First-principles data

Within rVV10, monoclinic PdTeSe₄ (C2/m, no. 12) is found to have a mean bond length between the Pd site and its 6 nearest neighbours of 2.597 Å.